Calculated properties

With PBEsol, we obtain for Lu4Sb2BiAs in R-3m (R-3m order with 20% unlike pairs) a formation energy per atom of -1.05 eV/atom.

Calculations on TmZnIn in P6_3/mmc, No. 194 with optPBE-vdW (remark: doubtful: it includes the strain energy of another functional's geometry) yield a formation energy per atom of -0.37 eV/atom.